- polar orthorhombic HfO2 (space group 29) with cation-site Y at 6.25% and compensating O vacancies on 1.56% of the O sublattice, ε_biax = +3%, (111) film, one Hf30Y2O63 SQS, monodomain, axes: 1 long, 3 along P (P = 0 in fluorite): r2SCAN+rVV10 (remark: functionals disagree widely) clamped-ion piezoelectric constant e33 0.52 C/m², internal-strain part of the piezoelectric constant e33 -2.58 C/m²
- lutetium-doped wurtzite AlN (16.7% of cation sites), film orientation (0001), 0% biaxial strain, single quasi-random Al40Lu8N48 supercell, mono-domain: r2SCAN meta-GGA (remark: the same calculation in r2SCAN+rVV10 missed its lab check) piezoelectric constant d33,f of a clamped film (along its normal) 6.18 pm/V
- Pca2_1 Hf0.5Zr0.5O2 (001) slab in vacuum (6 cation layers), polar axis ∥ c, alternating Hf/Zr planes, 1 H2O added per face per 26 Å², +/− faces from as-cut P: r2SCAN on r2SCAN+rVV10 geometries (remark: the same calculation in r2SCAN+rVV10 missed its lab check; the film left that phase as it relaxed, and what it became depends on the search; rough, as the bare film leaves this phase) energy change from the bare film (per H2O taken up, negative if favorable) -1.777 eV
- hydroxylated m-ZrO2(-111), OH_br density = 4.5 nm⁻² (br = bridging), reaction O-H* + O-Hf(NMe2)3* → (O)2Hf(NMe2)2* + HNMe2 (later ligand exchange; following O-H* + Hf(NMe2)4 → O-Hf(NMe2)3* + HNMe2; the grafted Hf is bonded to two O of the surface), 1.33 nm² simulation cell: HSE06-D3(BJ)//r2SCAN+rVV10 (remark: not checked against measurements; may be largely strain) reaction energy (to the separated products) 1.16 eV, reaction energy (to the adsorbed products, before desorption) 0.17 eV, desorption energy of the gaseous product 0.99 eV
- zinc-blende boron phosphide, carbon interstitial (C_i): HSE06 hybrid DFT (remark: a lower state may be missing; this method missed its lab check on levels) zero phonon line (electron capture at charge +1) 1.02 eV, relaxation energy (electron capture at charge +1) 0.16 eV, mean phonon energy (electron capture at charge +1) 74 meV, lower bound on the Huang Rhys factor (electron capture at charge +1) 2.1, classical barrier to nonradiative capture (electron capture at charge +1) 1.18 eV, emission peak if radiative (electron capture at charge +1) 0.86 eV
- isolated neutral B–Mn atom pair, lowest-energy electronic solution found, head-on encounter, energy as E_CM: scalar-relativistic LDA (remark: not checked against measurements) distance of closest approach (at 1000 eV) 0.3106 Å, distance of closest approach (at 3000 eV) 0.1896 Å
- single Zr atom on freestanding pristine monolayer 1H-MoTe2: HSE06+rVV10 on r2SCAN+rVV10 geometries (remark: the same calculation in r2SCAN+rVV10 missed its lab check; the top is a crossing of two electronic states) energy relative to the free atom (at the transition state for passing through) -2.20 eV
- near-interface C dangling bond with three Si back-bonds at Al2O3/4H-SiC(0001), 1.0 Å into the 4H-SiC from interface 2, the C face, (000-1), of 4H-SiC against Al2O3, total charge 0, reaction: C-H → bare C + H in a nearby bond: HISS (remark: one path at one site in one model; the atom ends bonded to another, not bare; the bonds that change differ from those named; the products have a lower arrangement; the same calculation in HSE06 missed its lab check) reverse barrier 1.60 eV, reaction energy (final less initial state) 1.69 eV
- perovskite-phase SrTiO3 with 1 scandium and 1 niobium co-substituted for titanium in every 4 formula units, most stable configuration found, fully relaxed, P1 symmetry, pseudocubic a ≤ b ≤ c, clamped single-domain values at 0 K: DFT-LDA (remark: the same calculation in r2SCAN+rVV10 missed its lab check; functionals disagree on how polar it is; the cell is polar, so this may be a frozen ferroelectric's response; omits the quantum motion that keeps real SrTiO3 non-polar) permittivity between fields of ±1 MV/cm (along c) 98.7, polarization induced by 1 MV/cm (along c, in the stiffer sense) 8.08 μC/cm², energy density stored at 1 MV/cm (along c, in the stiffer sense) 3.76 J/cm³, polarization induced by 1 MV/cm (along c, in the softer sense) 9.23 μC/cm², energy density stored at 1 MV/cm (along c, in the softer sense) 3.64 J/cm³
- LaF3(0001), ligand transfer F* + SiCl4 → Cl* + SiFCl3, which hands Cl to a top La atom (originally bonded to 9 F; already with 2 Cl in place of as many F), 1.33 nm² cell: RPBE//r2SCAN+rVV10 (remark: r2SCAN+rVV10 missed its lab check on barriers; a higher saddle may lie on the way; other bonds change too) activation barrier (from the adsorbed state) 0.99 eV, transition-state energy (relative to the separated reactants) 1.39 eV, reverse barrier (from the adsorbed products) 1.43 eV, overall barrier (largest rise from any state to a later one, desorption included) 1.39 eV
- Ir(111)-(2×2) with 0.25 ML of O in fcc sites, surface Ir atom (bonded to 9 Ir, and to O of the adsorbate; 1.2 Å below the adsorbate-free surface's top heavy atom) beside intact adsorbed H2O, 0.98 nm⁻² coverage: r2SCAN ΔSCF on r2SCAN+rVV10 geometries core-level Ir 4f7/2 binding energy (from the Fermi level, calibrated to one measured line) 60.45 eV, core-level Ir 4f7/2 binding-energy shift (relative to the substrate's own line) -0.36 eV, initial-state part of the Ir 4f7/2 shift (relative to the substrate's own line) -0.38 eV, final-state (screening) part of the Ir 4f7/2 shift (relative to the substrate's own line) 0.02 eV
- 4H-silicon carbide, silicon-on-carbon antisite defect complexed with vanadium on the silicon site, 4H polytype, charge +2, Cs symmetry, local vibrational mode: the 2nd highest of 5, mostly of atoms other than the defect's Si, in a phonon gap: r2SCAN meta-GGA (remark: its lab check passed, but had no case like this) isotope shift of the harmonic wavenumber (³⁰Si in place of ²⁸Si at the defect's Si) -0.8 cm-1